Computed values

GGA-PBEsol gives InSnI2Br (Cm) (remark: without LO-TO splitting) a top zone-centre optical mode of 151 cm⁻¹.